Compound; Symmetry; Theory; Result
Ba5AuAs; P21/m; r2SCAN+rVV10; 46 component of the elastic stiffness tensor in Voigt notation -1.6 GPa
LuRh4B4; #142; r²SCAN; "Lu 5d partial density of states at the Fermi level per eV per Lu atom 0.40; Lu 4f partial density of states at the Fermi level per eV per Lu atom 0.003; Rh 4d partial density of states at the Fermi level per eV per Rh atom 0.71; B 2p partial density of states at the Fermi level per eV per B atom 0.29"
Sr2Cu; #12; r²SCAN; "Cu–Cu nearest-neighbor distance 2.47 angstrom; first-neighbor distance r(Sr–Cu) 3.13 angstrom"
Zr2AsTe2; #166; r2SCAN+rVV10; "average Zr Bader charge 1.68 e; average As Bader charge -1.72 e; average Te Bader charge -0.83 e"